How well do first-principles methods describe CuPt-ordered InGaP2 (R3m)?

### Band gap
| source | value | notes |
|---|---|---|
| DD-RSH-CAM with spin-orbit coupling | 1.52 eV | calculated |
| r2SCAN | 1.08 eV | calculated |
| RPBE | 0.67 eV | calculated |
| PBEsol | 0.66 eV | calculated |
| LDA | 0.54 eV | calculated |
| PBE0 | 2.21 eV | calculated |
| GW (G0W0@r2SCAN) | 1.59 eV | calculated |
| GW (G0W0@PBEsol) | 1.18 eV | calculated |
| GW (G0W0@PBE) | 1.21 eV | calculated |
| revPBE | 0.64 eV | calculated |
| optB86b-vdW | 0.56 eV | calculated |
| PBE | 0.53 eV | calculated |
| HSE06 | 1.49 eV | calculated |
| mBJ | 1.69 eV | calculated |
| experiment | 1.8 eV | CuPt-ordered, 298 K, spontaneously ordered sample, approximate value |
| experiment | 1.85 eV | CuPt-ordered, 298 K, ordered alloy, smallest gap observed |